{"formula": "CV2Zn MAX phase", "xc": "DFT (r2SCAN)", "ρ_calc [g cm⁻³]": 6.31, "energy relative to the most stable decomposition products [meV atom⁻¹]": 2, "cohesive energy per atom [eV per atom]": 5.04, "Fermi-level density of states [per eV per atom]": 0.42}
{"formula": "F2LiO2P", "sg": "P42mc", "xc": "DFT (r2SCAN)", "magnetic moment [μB/atom]": 0.00}
{"formula": "Ta5W2Re2Sn", "sg": "R-3m", "xc": "DFT (r2SCAN)", "ρ_calc [g cm⁻³]": 17.21, "cohesive energy per atom [eV per atom]": 7.61, "Fermi-level density of states [per eV per atom]": 0.33}
{"formula": "CoF3O2Rb4", "sg": "P4/nmm", "xc": "DFT (r2SCAN)", "magnetic moment [μB/atom]": 0.00}
{"formula": "LiNaO3Si", "sg": "Cc", "xc": "hybrid DFT (HSE06)", "calculated electronic band gap [eV]": 6.35}
{"formula": "CoNi3Al2", "sg": "P-3m1", "xc": "DFT (r2SCAN)", "cell volume per atom [A^3/atom]": 11.3}
{"formula": "WO2Br2", "sg": "Cc", "xc": "vdW-DF3-opt2", "cell volume per atom [A^3/atom]": 22.3}
{"formula": "Ag4Mg2PrSm", "sg": "P4/mmm", "xc": "DFT-PBE", "ρ_calc [g cm⁻³]": 7.01, "energy relative to the most stable decomposition products [meV atom⁻¹]": 3, "Fermi-level density of states [per eV per atom]": 1.04}